Calculated properties

r²SCAN molecular dynamics gives a recoiling Si atom in Si [Fd-3m] (bonded to 4 Si, 144-atom cell at 0 K, kicked along [0.83 -0.98 -1], 5° from pointing at a bonded neighbour, on a line that passes 0.2 Å from the Si atom 2.4 Å ahead, one trajectory after a recoil of 14.3 eV) (remark: from the last frame, without relaxing) a final number of silicon vacancies (V_Si) of 1, a number of displaced atoms remaining (interstitial, off-site or antisite) of 2, a number of atoms that replaced another atom of the same element of 0.00 and a final distance of the primary recoil atom from its original lattice site of 0.2 Å.